{"compound": "Nb2S5", "space_group": "I4/mmm", "method": "HSE06", "calculated band gap [eV]": 0.0}
{"compound": "Hf2ZrTiO8", "space_group": "Pm", "system": "+3% biaxial strain in the (001) plane", "method": "PBEsol", "atomic volume [Å³/atom]": 11}